| crystal | symmetry | case | functional | remark | result |
|---|---|---|---|---|---|
| Σ43 (335)[1-10] symmetric tilt grain boundary in CsCl-type RhAl | - | - | r²SCAN | not checked against measurements | GBE 1.456 J m-2; V_exc per unit area 0.33 angstrom |
| low-density amorphous InGaZnO₄ (4.75 g/cm³) | - | In atom (bonded to 4 O; 3.83 Å from the defect) at an O vacancy holding one H (charge +1; as H on metal; the missing O was bonded to 3 In; nearest metals In at 2.0 Å, In at 2.2 Å, In at 2.3 Å, Ga at 3.2 Å and Zn at 3.6 Å) | r²SCAN | not checked against measurements; a learned potential made the glass; without the cell's charged background, about 0.2 eV higher per unit of positive charge; with the core hole its sign may differ | initial-state In 1s core-level binding energy shift relative to the In average in the defect-free film 0.51 eV; initial-state ΔBE(In 1s) vs. the same atom without the defect 0.15 eV |
| gaseous AsH(iPr) | - | name: hydrido(isopropyl)arsenic | r2SCAN-D4//ωB97X-D3(BJ) | not checked against measurements | VIE 8.50 eV; adiabatic IE with rearrangement upon ionization 7.80 eV; E(neutral) − E(anion) with both at the neutral equilibrium geometry 0.89 eV; adiabatic electron affinity 0.98 eV; E(neutral) − E(anion) at the anion's equilibrium geometry 0.97 eV |
| gas-phase reaction SnMe3(Me-amd) → SnMe3 + Me-amd | - | Me-amd: N,N'-dimethylacetamidinato | a collision-limit estimate on r2SCAN-D4//PBE0-D3(BJ) | not checked against measurements | upper bound on log10(k∞/s⁻¹) at 200 °C -11.2; upper bound on log10(k∞/s⁻¹) at 300 °C -5.8; upper bound on log10(k∞/s⁻¹) at 400 °C -2.0 |
| 4H-SiC | P63mc | Be on Si's site, on the hexagonal site of Si, net spin 2 μB at charge 0 and 1 μB at charge -1 | HISS | the spin is unsure; such values missed their lab check | vertical luminescence energy for conduction-band electron capture, initial defect charge 0 2.34 eV; vertical valence-band-to-defect transition energy, initial charge 0 1.34 eV |
| polar o-phase (Pca21) Hf₀.₅Zr₀.₅O₂ (001) layer between two grounded Si-terminated CoSi₂ (001) contacts | - | 12 cation planes thick, ordered alloy, fluorite-type CoSi2 strained to fit the film, abrupt single-domain model, polarization counted from cubic fluorite, at the interface that the polarization points away from | r2SCAN+rVV10 | not checked against measurements; the electrode is strained by up to 5.1% | distance along the interface normal from the film's last cations to the 1st electrode layer 2.85 angstrom; interface-plane rumpling on the electrode side 0.10 angstrom; areal charge density σ of the nearer electrode half from Bader analysis 4.17 e/nm²; Bader atomic charge averaged over the film's outermost O atoms -1.50 e; furthest extent of the film's oxygen beyond its last cation layer towards the electrode 1.22 angstrom |
| surface reaction CH₂CCHCH* + O* ⟶ CHCHCCH* + OH* on the Rh(111) slab | - | - | rev-vdW-DF2 | this method missed its lab check | activation energy relative to the separately adsorbed reactants 1.44 eV |
| pristine C54 TiSi₂(001) | - | Co atom (in C5H5Co; bonded to 5 C, and to 2 Si and 2 Ti of the surface) of reacted CoCp(CO)2 (split into C5H5Co (on Si and Ti), CO (on Ti) and CO (on Si and Ti)), surface concentration Γ = 0.64 nm⁻² | r2SCAN+rVV10 | the thin slab distorts; the surface is metastable, as it has a lower form; other products may be lower | smallest bonded Co–C distance 2.03 angstrom; largest bond length d(Co–C) 2.11 angstrom; shortest Co(adsorbate)–Si(surface) bond length 2.15 angstrom; length of the longest bond from cobalt to surface silicon 2.20 angstrom; shortest Co(adsorbate)–Ti(surface) bond length 2.53 angstrom; length of the longest bond from cobalt to surface titanium 3.11 angstrom |
| CCCCC* → CCCC* + C* on Ni/Si-terminated NiSi(111) | - | - | harmonic transition-state theory on RPBE//rev-vdW-DF2 | the surface itself rearranges | log10(k_f/s⁻¹) at 200 °C -7.0; log10(k_f/s⁻¹) at 300 °C -3.4; log10(k_f/s⁻¹) at 400 °C -0.8; log10(k_rev/s⁻¹) at 300 °C, per site at unit coverages -3.4 |
| tetragonal CaPd₂As₂ | #139 | cell and coordinates from the r²SCAN meta-GGA | HSE | - | a-axis ρ₀λ figure of merit in the constant-mean-free-path approximation 17.3 ×10⁻¹⁶ Ω m²; resistivity–mean free path product for transport along c, constant-λ approximation 11.0 ×10⁻¹⁶ Ω m²; ρλ product (constant mean free path, from the direction-averaged conductivity) 14.5 ×10⁻¹⁶ Ω m² |
| polar orthorhombic (Pca21) ZrO2 with Ti on 6.25% of the cation sites | - | clamped to the polar phase's (001) plane at 0% biaxial strain, in its own lowest orientation, one quasi-random Zr30Ti2O64 cell | HSE06 on r2SCAN+rVV10 geometries | not checked against measurements | theoretical E_gap (counting any defect levels) 4.68 eV |
| gas-phase dissociative ionization e⁻ + GaMe2(OSiH3) → GaMe2⁺ + SiH3O + 2 e⁻ | - | - | PBE0-D3(BJ)//ωB97X-D3(BJ) | not checked against measurements | E_th (thermochemical, 0 K) 10.64 eV |
| an isolated pair of neutral Sc and Nb atoms | - | lowest electronic state found, head-on collision, by centre-of-mass energy | scalar-relativistic LDA | not checked against measurements | distance of closest approach at 1 eV 1.608 angstrom; distance of closest approach at 3 eV 1.553 angstrom; distance of closest approach at 10 eV 1.436 angstrom; distance of closest approach at 30 eV 1.264 angstrom; distance of closest approach at 100 eV 1.025 angstrom; distance of closest approach at 300 eV 0.802 angstrom |
| charge-compensated Mg-doped tetragonal ZrO₂ (P42/nmc) with Mg on 3.12% of cation sites and vacancies on 1.56% of O sites | - | polar-phase (001) in-plane lattice, ε_∥ = 0%, this phase in its lowest-energy epitaxial orientation, single quasirandom Zr₃₁MgO₆₃ supercell | r2SCAN+rVV10 | - | CN_eff(Mg) 4.6; average bond distance of Mg to its bonded neighbors 2.072 angstrom; CN_eff(Zr) 6.4; average bond distance of Zr to its bonded neighbors 2.148 angstrom; CN_eff(O) 3.2; average bond distance of O to its bonded neighbors 2.146 angstrom |
| amorphous Si3N4 with 4.3 NH2 and 4.3 NH per nm² | - | methanethiol adsorbed, 1.16 nm² cell | transition-state theory on ωB97M-V//r2SCAN+rVV10 | not checked against measurements; one patch of a glass that a learned potential made; the slab has a lower form | Arrhenius activation energy E_a,des for desorption of the intact molecule, T = 250 °C 0.47 eV; 150 °C rate constant for desorption as the intact molecule, as log10(k/s⁻¹) 10.3; 250 °C rate constant for desorption as the intact molecule, as log10(k/s⁻¹) 11.4; 350 °C rate constant for desorption as the intact molecule, as log10(k/s⁻¹) 12.1; 450 °C rate constant for desorption as the intact molecule, as log10(k/s⁻¹) 12.6 |
| gas-phase dissociation GeMe(NH2)2 → Ge(NH2)2 + CH3 | - | - | B2GP-PLYP-D3(BJ)//ωB97X-D3(BJ) | not checked against measurements | 0 K bond dissociation energy 0.99 eV |
| reaction TaI₅(g) + e⁻ → TaI₄⁺(g) + I(g) + 2e⁻ | - | - | B2GP-PLYP-D3(BJ)//ωB97X-D3(BJ) | not checked against measurements | E_th (thermochemical, 0 K) 8.63 eV |
| hydrogenated amorphous silicon carbon nitride (SiCN:H) with 39 at.% H (model composition Si₃₆N₂₂C₂₈H₅₄) | - | one He atom, most stable site in a single supercell, center 2.82 Å from the nearest unperturbed host atom, shortest guest–host distance d(He–H) = 2.82 Å, static | r2SCAN+rVV10 | the glass is a bond-switching model | Bader charge on He -0.01 e; maximum host-atom displacement 0.02 angstrom; strain energy E_strain of the host glass 0.00 eV |
| the gas-phase dissociative electron attachment e⁻ + InBr3(py) → InBr2(py) + Br⁻ | - | py: pyridine | ωB97M-V//ωB97X-D3(BJ) | not checked against measurements | E_th (thermochemical, 0 K) 0.21 eV |
| sinoite (Si₂N₂O) | - | O antisite on the N site paired with a H interstitial, charge +1, spin 1/2, about C1 symmetry, nucleus: H with 2 O at 2.34 to 2.42 Å and 2 N at 2.52 to 2.53 Å, part of the defect and with the most spin | DD-PBE0 on HSE06 geometries | this charge is never the stable one | ¹H isotropic hyperfine coupling constant 1421 MHz; T(¹H) (A∥ = A_iso + 2T) 1.12 MHz; ∫(ρ↑ − ρ↓) dV over the atom's Voronoi cell 0.856 electrons |
| C₂H₄ on the (321) surface of molybdenum | - | - | optB88-vdW//rev-vdW-DF2 | the same calculation in rev-vdW-DF2 missed its lab check | adsorbate binding energy (negative = attractive) -1.61 eV; formation energy ΔE_f with respect to gaseous CH₄ and H₂ 0.70 eV |
| gas-phase dissociative ionization e⁻ + IrCp(CO)(SMe2) → Ir(CO)(SMe2) + Cp⁺ + 2 e⁻ | - | - | PBE0-D3(BJ)//ωB97X-D3(BJ) | not checked against measurements | E_th (thermochemical, 0 K) 11.82 eV |
| hexagonal CdSe | - | Ru interstitial | r2SCAN+rVV10 with HSE06 band edges | a lower state may be missing | E_ZPL (hole capture, initial charge 0) 1.40 eV; E_rel (h⁺ capture at q = 0) 0.37 eV; emission FWHM at room temperature for hole capture in charge state 0 0.33 eV |
| Sb at the Σ5 (310)[001] symmetric tilt grain boundary in fcc Cu | - | one solute atom per 0.81 nm² | RPBE | only its sign in r2SCAN was checked against measurements | effect of solute on work of separation, per solute atom, Rice-Wang (positive = cohesion-enhancing, negative = embrittling), without solute rearrangement to other surface sites -0.63 eV |
| N diffusing outward at the Ir(111) surface | - | adsorbed nitrogen at 5.2 atoms per nm² (3 per cell), only the most loosely bound atom below the surface, moving from its most favorable site between 2.15 and 4.3 Å deep to the most favorable one at most 2.15 Å deep | r2SCAN+rVV10 on rescaled rev-vdW-DF2 geometries | not checked against measurements | energy barrier for the entire pathway, neglecting zero-point vibrational energy 2.22 eV |
| formation of SiF(OH)(SiH₃)(OSiH₃) and H₂ from HF and SiH(OH)(SiH₃)(OSiH₃) in aqueous solution | - | undissociated solutes at 1 mol L⁻¹ in pure water, no explicit solvent molecules | PBE0-D3(BJ)/SMD//B3LYP-D4 | checked against only a few measurements; the continuum hydrates HF too weakly | ΔG of reaction (25 °C) -116.9 kJ mol⁻¹ |
| diamond cubic Si | - | Mg interstitial, charge +2, atom: Si with 4 Si at 2.34 to 2.44 Å and 1 Mg at 2.50 Å, 2.5 Å from the defect | PBEsol ΔSCF on r2SCAN geometries | such values missed their lab check; one k-point can split like atoms by about 0.3 eV; the frozen core may make Si's shifts 10 to 20% too large | Si 2p core-level shift (CLS) referenced to the ideal bulk crystal 0.93 eV |
| F⁻-induced Si–N bond scission in Si(OH)₃-NHSiF₃ (a cluster representing silicon nitride) in water | - | explicit solvation by 3 further H2O, 1 mol dm⁻³ etchant, by an associative mechanism | B3LYP-D4/C-PCM | this method missed its lab check; ωB97M-V's Si-N barriers are far below those from measured etch rates | Gibbs energy change at 25 °C on going from the structure at the foot of the ωB97M-V barrier to the one at its top 74.7 kJ mol⁻¹ |
| CH₂CH_ads → CH₂C_ads + H_ads on silicon-terminated tetragonal WSi₂(112) | - | - | RPBE//rev-vdW-DF2 | not checked against measurements; the surface itself rearranges | reaction energy E_rxn, non-interacting separate adsorbates -0.06 eV |
| H atom transfer from adsorbed CH₂NH to the Al-terminated Al₃Ti(110) surface, leaving CHNH* | - | - | optB88-vdW//rev-vdW-DF2 | not checked against measurements | reaction energy E_rxn, non-interacting separate adsorbates 0.30 eV |
| TiSi | Pnma | B trapped at a vacancy of Si, B next to 2 Si and 7 Ti, including the vacancy's formation, B taken from α-rhombohedral B, removed Si referred to the pure element | RPBE on rescaled r2SCAN geometries | not checked against measurements | E_sol (no ZPE) 0.54 eV |
| rutile SnO₂ | #136 | F replacing O paired with Zn replacing Sn, net charge -1 e | r²SCAN | - | net Bader charge of one oxygen atom located 2.1 Å from the centre of the defect -1.27 e; avg. Bader charge (2 O sites, 2.3 Å from defect center) -1.26 e; net Bader charge of one oxygen atom located 2.5 Å from the centre of the defect -1.28 e; net Bader charge of one tin atom located 2.5 Å from the centre of the defect 2.59 e; net Bader charge of one tin atom located 3.0 Å from the centre of the defect 2.60 e; net Bader charge of one oxygen atom located 3.1 Å from the centre of the defect -1.29 e |